We ran DFT-HSE06 on HgLi2SiS3Te (Cm, No. 8) and found that its avg. NN distance at the Li site (4 neighbors) is 2.507 angstrom.
We ran DFT-PBEsol on GaLiSTe (Cc, No. 9) and found that its avg. NN distance at the Li site (4 neighbors) is 2.589 angstrom.
We ran DFT-PBEsol on In2ZnLi2Se4S (Cm, No. 8) and found that its avg. NN distance at the Li site (4 neighbors) is 2.487 angstrom.
We ran DFT-HSE06 on LiYCaS3 (C2/m, No. 12) and found that its avg. NN distance at the Li site (4 neighbors) is 2.545 angstrom.